Simulation summary

AlN in the NaCl (B1) structure containing 25% magnesium and 25% germanium on the metal sites, stress-free, one quasi-random Al24Mg12Ge12N48 cell | r2SCAN+rVV10 (remark: this method missed its lab check) | energy relative to the wurtzite-type (B4) structure 334.6 meV per formula unit